Calculated properties

Within r2SCAN+rVV10, the reaction Pb* + 2 F* + 2 Zn(C2H5)2(g) → Pb vacancy + Pb(C2H5)2(g) + 2 ZnF(C2H5)(g) at a top Pb atom (originally bonded to 7 F) on β-PbF2(111) (1.35 nm² cell) (remark: this method missed its lab check on which materials etch; may include a rearrangement of the surface; the vacancy's form may be peculiar to r2SCAN+rVV10) is found to have an overall reaction energy per atom removed of 3.41 eV. The reaction Mn* + 2 Cl* + 2 iPrOH(g) → Mn vacancy + Mn(OiPr)2(g) + 2 HCl(g) at a top Mn atom (originally bonded to 5 Cl) on (101̄4)-oriented MnCl₂ surface (surface area of 1.58 nm² per cell) was studied in RPBE//r2SCAN+rVV10 (remark: r2SCAN+rVV10 missed its lab check on which materials etch), where its overall reaction energy per atom removed equals 2.78 eV. The reaction Sc* + 3 F* + 2 HI(g) → Sc vacancy + ScFI2(g) + 2 HF(g) at a top Sc atom (originally bonded to 5 F) on fivefold site on the (100) surface of ScF₃ (surface area of 1.62 nm² per cell) was studied in HSE06-D3(BJ)//r2SCAN+rVV10 (remark: r2SCAN+rVV10 missed its lab check on which materials etch; includes a rearrangement of the surface; the vacancy's form may be peculiar to r2SCAN+rVV10), where its overall reaction energy per atom removed equals 6.04 eV. The etch reaction NiF2(s) + 2 NH3(g) → NiF2(NH3)2(g) of solid NiF₂ (space group P42/mnm) was studied in r2SCAN+rVV10 (remark: a structure isn't fully relaxed; another spin state is close in energy), where its overall reaction energy per atom removed equals 1.04 eV. The etch reaction CaF2(s) + HI(g) → CaFI(g) + HF(g) of solid CaF₂ (space group Fm-3m) was studied in rev-vdW-DF2//r2SCAN+rVV10 (remark: only r2SCAN+rVV10 has a lab check's verdict), where its overall reaction energy per atom removed equals 3.90 eV. Within rev-vdW-DF2//r2SCAN+rVV10, the reaction Ga* + 3 F* + 2 H(Me2amd)(g) → Ga vacancy + GaF(Me2amd)2(g) + 2 HF(g) (Me2amd = N,N'-dimethylacetamidinate) at a top Ga atom (originally bonded to 6 F) on GaF₃(011̄2) (6-fold coordinated site) (surface area of 2.01 nm² per cell) (remark: r2SCAN+rVV10 missed its lab check on which materials etch) is found to have an overall reaction energy per atom removed of 3.22 eV. Within r2SCAN+rVV10, the etch reaction SrF2(s) + NH3(g) → SrF2(NH3)(g) of solid SrF₂ (space group Fm-3m) is found to have an overall reaction energy per atom removed of 3.77 eV. Within RPBE//r2SCAN+rVV10, the reaction Zr* + 4 F* + CH3COOH(g) → ZrF3(CH3COO)(g) + HF(g) at the added Zr atom (originally bonded to 6 F) on β-ZrF₄(100) with one added ZrF₄ unit (surface area of 1.54 nm² per cell) (remark: r2SCAN+rVV10 missed its lab check on which materials etch) is found to have an overall reaction energy per atom removed of 0.13 eV. The etch reaction AgCl(s) + TMEDA(g) → AgCl(TMEDA)(g) (TMEDA = tetramethylethylenediamine) of bulk AgCl (space group Fm-3m) was studied in RPBE//r2SCAN+rVV10 (remark: only r2SCAN+rVV10 has a lab check's verdict), where its overall reaction energy per atom removed equals 0.00 eV. The reaction Fe* + 2 Cl* + 2 CO(g) → Fe vacancy + FeCl2(CO)2(g) at a top Fe atom (originally bonded to 5 Cl) on FeCl2(10-14) (1.50 nm² cell) was studied in r2SCAN+rVV10 (remark: not checked against measurements; includes a rearrangement of the surface; the vacancy's form may be peculiar to r2SCAN+rVV10), where its overall reaction energy per atom removed equals 0.57 eV. The reaction Hf* + 4 F* + iPrOH(g) → Hf vacancy + HfF3(OiPr)(g) + HF(g) at a top Hf atom (originally bonded to 6 F; already out on the surface, 6.3 Å from its lattice site) on fluorinated m-HfO₂(1̄11), F areal density 18.3 × 10¹⁴ cm⁻² (rebuilt surface structure, A_cell = 1.31 nm²) was studied in RPBE//r2SCAN+rVV10 (remark: r2SCAN+rVV10 missed its lab check on which materials etch; the surface has many rebuilt forms, and lower ones may exist; the surface is metastable, as it has a lower form), where its overall reaction energy per atom removed equals 1.31 eV. The reaction Hf* + 4 Cl* + 2 iPrOH(g) → Hf vacancy + HfCl2(OiPr)2(g) + 2 HCl(g) at a top Hf atom (originally bonded to 4 O and 3 Cl) on chlorinated monoclinic HfO2(-111), with 9.2 Cl per nm² (1.31 nm² cell) was studied in r2SCAN+rVV10 (remark: this method missed its lab check on which materials etch; includes the strain of a crowded layer; may include a rearrangement of the surface), where its overall reaction energy per atom removed equals 1.69 eV.